First-principles data

Al₃Zn₄MgCa₂ (P4̄m2), neutral point defect V_Zn (site 2 of 3), 30-atom cell, from the pure elements
functional: HSE06 hybrid DFT
remark: doubtful: it includes the strain energy of another functional's geometry
E_form: 0.79 eV

AlGa₃P₃As (Pmm2), neutral point defect Ga_As (next to 4 Al), 32-atom cell, from the pure elements
functional: r2SCAN+D3(BJ)-ATM
E_form: 3.21 eV